Calculated properties

1. Ag₂CdSiTeS₃ [Cm]: HSE06 with spin–orbit coupling undoped carriers of each sign (900 K) 4.4e+15 per cm³
2. 2H-SiC [P6₃mc], p-type conduction: r²SCAN with spin–orbit coupling highest power factor over relaxation time (with a coefficient of at least 100 microvolt per K, 300 K) 11 ×10¹⁰ W/(m K² s)
3. La2Ta2O7F2 [C2/m], at 300 K: r²SCAN lattice thermal conductivity within one 100 nm grain (a) 2.9 W/(m K), lattice thermal conductivity within one 100 nm grain (b) 7.4 W/(m K), lattice thermal conductivity within one 100 nm grain (c) 3.1 W/(m K)
4. BiGeF7 [P21], electrons: r²SCAN with spin–orbit coupling Seebeck coefficient at 600 K (doping 1e+18 per cm³) -644 μV/K, Seebeck coefficient at 600 K (doping 1e+19 per cm³) -447 μV/K, Seebeck coefficient at 600 K (doping 1e+20 per cm³) -258 μV/K, Seebeck coefficient at 600 K (doping 1e+21 per cm³) -117 μV/K
5. CsCeCuS₃ [Cmcm]: r²SCAN+rVV10 energy of formation -1.63 eV per atom
6. CuAlSiSe₄ [I4̄], conduction electrons: HSE06 with spin–orbit coupling Seebeck coefficient at 600 K (doping 1e+18 per cm³) -636 μV/K, Seebeck coefficient at 600 K (doping 1e+19 per cm³) -438 μV/K, Seebeck coefficient at 600 K (doping 1e+20 per cm³) -244 μV/K, Seebeck coefficient at 600 K (doping 1e+21 per cm³) -100 μV/K
7. V₄O₅(AsO₄)₂ [P1]: r²SCAN and HSE06 (remark: signs depend on the cell's orientation) piezoelectric stress coefficient (e11) -0.34 C/m², piezoelectric stress coefficient (e12) 0.09 C/m², piezoelectric stress coefficient (e13) 0.28 C/m², piezoelectric stress coefficient (e14) -0.27 C/m², piezoelectric stress coefficient (e15) 0.01 C/m², piezoelectric stress coefficient (e16) 0.35 C/m²
8. Bi₂O₂Se [I4/mmm]: r²SCAN (remark: without LO-TO splitting) top optical phonon 433 cm⁻¹